Calculated properties

clean TiN(100) slab versus an a-Si3N4 slab with mixed termination (4.3 NH2 + 4.3 NH per nm²), initial uptake of (2,4-dimethylpentadienyl)(ethylcyclopentadienyl)ruthenium after the inhibitor aniline (100 Pa; a full layer wherever it stays), 10 Pa precursor partial pressure / transition-state theory on optB88-vdW//r²SCAN+rVV10 (no better than guessing on published processes) (remark: r2SCAN+rVV10 missed its lab check on sticking probabilities; first steps on ideal surfaces, not a film's selectivity; one patch of a glass that a learned potential made; the limits are for a further step that takes 1 s or no time; the slab has a lower form; this approach missed its lab check on selectivity; uptake on Si3N4 may be too low; uptake on TiN(100) is rough) / lower limit of log10 of the uptake rate on TiN(100) over that on Si3N4 (150 °C): -57.1 / upper limit of log10 of the uptake rate on TiN(100) over that on Si3N4 (150 °C): -49.1